Calculated properties

crystal, symmetry, system, method, remark, result
hexagonal gallium nitride, -, "Sn at the Ga position (Sn_Ga), q = +1, without phonon-carrier scattering, orientational average", r2SCAN + T-matrix and Boltzmann transport, this method missed its lab check on dopants that give free carriers; the defect's scattering is probably a little low, "κ_L at room temperature with 1 × 10¹⁷ defects/cm³ 240 W m-1 K-1; lattice thermal conductivity (LTC) with 1 × 10^18 defects/cm^3 at room temperature 239 W m-1 K-1; lattice thermal conductivity at room temperature for a defect concentration of 1 × 10¹⁹ cm⁻³ 225 W m-1 K-1; lattice thermal conductivity at room temperature for a defect concentration of 1 × 10²⁰ cm⁻³ 160 W m-1 K-1; k_L (300 K, defect conc. 1e21 cm⁻³) 68.8 W m-1 K-1"
4H-silicon carbide, P6_3mc, "Nb at the Si position (Nb_Si), 4H phase, silicon k position, q = +1, orientation-averaged, no scattering by free electrons or holes", r2SCAN + T-matrix and Boltzmann transport, "this method missed its lab check on dopants that give free carriers; the defect's scattering is probably a little low; rough, as it's largely extrapolated to long waves", "k_L (300 K, defect conc. 1e21 cm⁻³) 64.0 W m-1 K-1"
magnesium oxide, Fm-3m, "Zn interstitial (Zn_i), +2 charge state, 1 × 10²⁰ defects per cm³, excluding phonon scattering by free carriers", HSE06 (partly with r2SCAN force constants) + T-matrix and Boltzmann transport, the same calculation in r2SCAN missed its lab check on dopants that give free carriers; the defect's scattering is probably a little low, lattice thermal conductivity at room temperature with defect scattering from force-constant changes only (defect mass neglected) 32.6 W m-1 K-1
carbon, Fd-3m, "substitutional In impurity (In_C), q = -1, without phonon-carrier scattering", HSE06 (partly with r2SCAN force constants) + T-matrix and Boltzmann transport, "the same calculation in r2SCAN missed its lab check on dopants that give free carriers; from a small supercell, whose images affect the defect strongly", κ_L at room temperature with 1 × 10¹⁷ defects/cm³ 2570 W m-1 K-1; lattice thermal conductivity (LTC) with 1 × 10^18 defects/cm^3 at room temperature 2370 W m-1 K-1; lattice thermal conductivity at room temperature for a defect concentration of 1 × 10¹⁹ cm⁻³ 1580 W m-1 K-1; lattice thermal conductivity at room temperature for a defect concentration of 1 × 10²⁰ cm⁻³ 506 W m-1 K-1
silicon-I, -, "F interstitial (F_i), -1 charge state, 1 × 10²⁰ defects per cm³, excluding phonon scattering by free carriers", r2SCAN + T-matrix and Boltzmann transport, this method missed its lab check on dopants that give free carriers, lattice thermal conductivity at room temperature with defect scattering from force-constant changes only (defect mass neglected) 116 W m-1 K-1
cubic indium arsenide, F-43m, "Sn at the As position (Sn_As), -1 charge state, 1 × 10²⁰ defects per cm³, excluding phonon scattering by free carriers", r2SCAN + T-matrix and Boltzmann transport, this method missed its lab check on dopants that give free carriers; the host's gap nearly or wholly closes in this functional, phonon thermal conductivity at room temperature with the defect's mass mismatch but unchanged force constants 22.0 W m-1 K-1
w-aluminum nitride, -, "Fe at the Al position (Fe_Al), 1 × 10^20 defects per cm^3, each with charge +1 and 4 unpaired electrons, no scattering by free carriers, mean over crystal directions", PBEsol (partly with r2SCAN force constants) + T-matrix and Boltzmann transport, the same calculation in r2SCAN missed its lab check on dopants that give free carriers; leaves out scattering by the defect's spin or reorientation; the force constants are rough; sensitive to a small gap between the defect's levels, phonon thermal conductivity at room temperature with the defect's mass mismatch but unchanged force constants 209 W m-1 K-1
zinc blende indium phosphide, -, "N at the P position (N_P), uncharged defects, concentration 1×10^20 cm^-3", r2SCAN + T-matrix and Boltzmann transport, this method missed its lab check, κ_lat at room temperature with boundary scattering (L = 20 nm) 4.13 W m-1 K-1; κ_lat at room temperature with boundary scattering (L = 100 nm) 10.2 W m-1 K-1; κ_lat at room temperature with boundary scattering (L = 1000 nm) 23.9 W m-1 K-1
zinc-blende GaAs, F-43m, "Be on Ga's site, charge -1, no free-carrier scattering, 1e20 defects/cm³", HSE06 (partly with r2SCAN force constants) + T-matrix and Boltzmann transport, the same calculation in r2SCAN missed its lab check on dopants that give free carriers; the defect's scattering is probably a little low, κ_lat at room temperature with the defect modeled as a pure force-constant perturbation 42.2 W m-1 K-1
alpha-Al2O3, R-3c, "Gd on Al's site, neutral, averaged over directions", PBEsol (partly with r2SCAN force constants) + T-matrix and Boltzmann transport, the same calculation in r2SCAN missed its lab check; may not be converged in the phonon mesh, "κ_L at room temperature with 1 × 10¹⁷ defects/cm³ 36.4 W m-1 K-1; lattice thermal conductivity (LTC) with 1 × 10^18 defects/cm^3 at room temperature 36.0 W m-1 K-1; lattice thermal conductivity at room temperature for a defect concentration of 1 × 10¹⁹ cm⁻³ 33.4 W m-1 K-1; lattice thermal conductivity at room temperature for a defect concentration of 1 × 10²⁰ cm⁻³ 23.6 W m-1 K-1; k_L (300 K, defect conc. 1e21 cm⁻³) 9.63 W m-1 K-1"
ZnInGaO4, R3m, "Er on Ga's site, ordered model, neutral, 1e20 defects/cm³, averaged over directions", HSE06 (partly with r2SCAN force constants) + T-matrix and Boltzmann transport, "the same calculation in r2SCAN missed its lab check; the real, disordered material conducts heat much less well", phonon thermal conductivity at room temperature with the defect's mass mismatch but unchanged force constants 22.5 W m-1 K-1; κ_lat at room temperature with the defect modeled as a pure force-constant perturbation 23.7 W m-1 K-1
zinc blende boron phosphide, -, "Be at the B position (Be_B), -1 charge state, 1 × 10²⁰ defects per cm³, excluding phonon scattering by free carriers", HSE06 (partly with r2SCAN force constants) + T-matrix and Boltzmann transport, the same calculation in r2SCAN missed its lab check on dopants that give free carriers, κ_lat at room temperature with boundary scattering (L = 20 nm) 31.8 W m-1 K-1; κ_lat at room temperature with boundary scattering (L = 100 nm) 87.0 W m-1 K-1; κ_lat at room temperature with boundary scattering (L = 1000 nm) 206 W m-1 K-1
monoclinic gallium oxide, -, "C at the O position (C_O), three-coordinate oxygen site bonded to two tetrahedral gallium atoms, charge-neutral, carbon displaced from the site on relaxation, 1 × 10²⁰ defects per cm³, orientationally averaged", HSE06 (partly with r2SCAN force constants) + T-matrix and Boltzmann transport, the same calculation in r2SCAN missed its lab check, κ_lat at room temperature with boundary scattering (L = 20 nm) 5.06 W m-1 K-1; κ_lat at room temperature with boundary scattering (L = 100 nm) 7.99 W m-1 K-1; κ_lat at room temperature with boundary scattering (L = 1000 nm) 12.0 W m-1 K-1
rutile tin dioxide, -, "Ni at the Sn position (Ni_Sn), uncharged defects, concentration 1×10^20 cm^-3", r2SCAN + T-matrix and Boltzmann transport, this method missed its lab check, phonon thermal conductivity normal to the c-axis at room temperature 34.4 W m-1 K-1; phonon thermal conductivity parallel to the c-axis at room temperature 48.0 W m-1 K-1
wurtzite zinc oxide, P6_3mc, "As at the O position (As_O), -1 charge state, 1 × 10²⁰ defects per cm³, excluding phonon scattering by free carriers", PBEsol (partly with r2SCAN force constants) + T-matrix and Boltzmann transport, the same calculation in r2SCAN missed its lab check on dopants that give free carriers; the defect's scattering is probably a little low, phonon thermal conductivity normal to the c-axis at room temperature 25.1 W m-1 K-1; phonon thermal conductivity parallel to the c-axis at room temperature 29.2 W m-1 K-1
BN, F-43m, "interstitial C, charge +1, 1 unpaired electron, no free-carrier scattering", PBEsol (partly with r2SCAN force constants) + T-matrix and Boltzmann transport, "the same calculation in r2SCAN missed its lab check on dopants that give free carriers; the defect's scattering is probably a little low; leaves out scattering by the defect's spin or reorientation; from a small supercell, whose images affect the defect strongly", "κ_L at room temperature with 1 × 10¹⁷ defects/cm³ 866 W m-1 K-1; lattice thermal conductivity (LTC) with 1 × 10^18 defects/cm^3 at room temperature 844 W m-1 K-1; lattice thermal conductivity at room temperature for a defect concentration of 1 × 10¹⁹ cm⁻³ 702 W m-1 K-1; lattice thermal conductivity at room temperature for a defect concentration of 1 × 10²⁰ cm⁻³ 377 W m-1 K-1; k_L (300 K, defect conc. 1e21 cm⁻³) 137 W m-1 K-1"
cubic indium oxide, -, "As interstitial (As_i), q = +3, without phonon-carrier scattering", r2SCAN + T-matrix and Boltzmann transport, "this method missed its lab check on dopants that give free carriers; the defect's scattering is probably a little low; rough, as an atom is too loosely held to be harmonic", κ_L at room temperature with 1 × 10¹⁷ defects/cm³ 13.4 W m-1 K-1; lattice thermal conductivity (LTC) with 1 × 10^18 defects/cm^3 at room temperature 12.8 W m-1 K-1; lattice thermal conductivity at room temperature for a defect concentration of 1 × 10¹⁹ cm⁻³ 10.3 W m-1 K-1; lattice thermal conductivity at room temperature for a defect concentration of 1 × 10²⁰ cm⁻³ 5.13 W m-1 K-1
monoclinic zirconia, -, "H at the O position (H_O), orientation average for 1×10²⁰ defects per cm³ of charge +1 on 3-coordinated O sites, excluding phonon scattering by free carriers", r2SCAN + T-matrix and Boltzmann transport, this method missed its lab check on dopants that give free carriers; the defect's scattering is probably a little low; the host's anharmonic force constants fit less well than usual, κ_lat at room temperature with boundary scattering (L = 20 nm) 4.95 W m-1 K-1; κ_lat at room temperature with boundary scattering (L = 100 nm) 7.21 W m-1 K-1; κ_lat at room temperature with boundary scattering (L = 1000 nm) 9.38 W m-1 K-1
β-silicon nitride, -, "P at the N position (P_N), 6h N site, charge +1, 1 unpaired electron, no free-carrier scattering, 1e20 defects/cm³, averaged over directions", HSE06 (partly with r2SCAN force constants) + T-matrix and Boltzmann transport, the same calculation in r2SCAN missed its lab check on dopants that give free carriers; leaves out scattering by the defect's spin or reorientation; this method makes the pure crystal's conductivity far too high, phonon thermal conductivity at room temperature with the defect's mass mismatch but unchanged force constants 165 W m-1 K-1
B3 aluminum arsenide, -, "H interstitial (H_i), q = -1, without phonon-carrier scattering", HSE06 (partly with r2SCAN force constants) + T-matrix and Boltzmann transport, the same calculation in r2SCAN missed its lab check on dopants that give free carriers; the defect's scattering is probably a little low, "κ_L at room temperature with 1 × 10¹⁷ defects/cm³ 99.8 W m-1 K-1; lattice thermal conductivity (LTC) with 1 × 10^18 defects/cm^3 at room temperature 97.2 W m-1 K-1; lattice thermal conductivity at room temperature for a defect concentration of 1 × 10¹⁹ cm⁻³ 80.0 W m-1 K-1; lattice thermal conductivity at room temperature for a defect concentration of 1 × 10²⁰ cm⁻³ 41.0 W m-1 K-1; k_L (300 K, defect conc. 1e21 cm⁻³) 16.1 W m-1 K-1"
monoclinic hafnium oxide, -, "Al at the Hf position (Al_Hf), +1 charge state, 1 × 10²⁰ defects per cm³, excluding scattering by free carriers, isotropic average", HSE06 (partly with r2SCAN force constants) + T-matrix and Boltzmann transport, "the same calculation in r2SCAN missed its lab check on dopants that give free carriers; the defect's scattering is probably a little low; the host's anharmonic force constants fit less well than usual; rough, as a distortion around the defect is nearly unstable", κ_lat at room temperature with boundary scattering (L = 20 nm) 4.40 W m-1 K-1; κ_lat at room temperature with boundary scattering (L = 100 nm) 6.16 W m-1 K-1; κ_lat at room temperature with boundary scattering (L = 1000 nm) 8.16 W m-1 K-1
diamond-cubic germanium, -, "Mg interstitial (Mg_i), +2 charge state, 1 × 10²⁰ defects per cm³, excluding phonon scattering by free carriers", HSE06 (partly with r2SCAN force constants) + T-matrix and Boltzmann transport, the same calculation in r2SCAN missed its lab check on dopants that give free carriers, κ_lat at room temperature with boundary scattering (L = 20 nm) 6.94 W m-1 K-1; κ_lat at room temperature with boundary scattering (L = 100 nm) 14.7 W m-1 K-1; κ_lat at room temperature with boundary scattering (L = 1000 nm) 28.6 W m-1 K-1
rutile germanium dioxide, P4_2/mnm, "In at the Ge position (In_Ge), -1 charge state, 1 × 10²⁰ defects per cm³, excluding phonon scattering by free carriers", HSE06 (partly with r2SCAN force constants) + T-matrix and Boltzmann transport, the same calculation in r2SCAN missed its lab check on dopants that give free carriers; the defect's scattering is probably a little low, phonon thermal conductivity normal to the c-axis at room temperature 34.4 W m-1 K-1; phonon thermal conductivity parallel to the c-axis at room temperature 56.1 W m-1 K-1
zinc-blende GaP, F-43m, "vacancy on P's site, charge +3, no free-carrier scattering, 1e20 defects/cm³", HSE06 (partly with r2SCAN force constants) + T-matrix and Boltzmann transport, the same calculation in r2SCAN missed its lab check on dopants that give free carriers; the defect's scattering is probably a little low; a lower structure may have been missed; this charge state may not be the stable one, κ_lat at room temperature with boundary scattering (L = 20 nm) 5.54 W m-1 K-1; κ_lat at room temperature with boundary scattering (L = 100 nm) 10.1 W m-1 K-1; κ_lat at room temperature with boundary scattering (L = 1000 nm) 16.4 W m-1 K-1